Simulation summary

SevenNet-l3i5 (machine-learned potential) run on trigonal Bi2STeH2 [P-3m1, #164] finished: minimum optical phonon frequency ω_min at the Γ point (imaginary modes negative) = -54.25 cm^-1